Zr4Fe2Pt2SbAs3 [C2, #5], (100) biaxial strain, ε = -4.5% by GGA-PBEsol -> volume 17 Å³ per atom
GaS [R-3m, #166], uniaxially strained by -1.2% along [11-20] by rev-vdW-DF2 -> electron effective mass 0.19 electron masses
IrMn [P4/mmm, #123], sheared by +1.2% between the [110] and [001] axes by r²SCAN -> magnetic moment 0.0 μB per atom
ZrPd6Ga [Amm2, #38], (001) biaxial strain, ε = +1% by r²SCAN -> longest distance from Pd to its first shell of neighbours 2.869 Å, strain normal to the (001) plane -0.886 %
Tl3SbBr6 [Fm-3m, #225] by WC -> volume 37 Å³ per atom
Hf2TaB6 [P6/mmm] by WC -> formation energy -0.9 eV per atom
GeC [P3m1, #156], at a pressure of 5 GPa by GGA-PBEsol -> calculated band gap 1.8 eV
MgTaBi [P4/nmm], on the lattice of MgHfBi by SG4 -> density of states within about 0.2 eV of the Fermi level 0.789 states/eV per atom
Rb2NaFeBr6 [Fm-3m, #225], using the Cs2NaFeBr6 cell parameters by GGA-PBEsol -> magnetic moment 0.5 μB per atom
ordered GeSe0.5Te0.5, 2D slab by HSE -> calculated smallest direct gap 1.017 eV, hole mass (harmonic mean over directions) 0.108 m_e
FeCoPd2 [Pmmm, #47] by SevenNet-l3i5 (machine-learned potential) -> formation energy 0.0 eV per atom
PbC2O4 [C2/c], +0.8% biaxial strain in the (010) plane by vdW-DF2 (remark: doubtful) -> hole mass (harmonic mean over directions) 1.661 m_e